rhombohedral Al2LuLaO6 (R32) by PBE (remark: doubtful) → mean distance from the Lu site to its 3 nearest neighbours 2.204 Å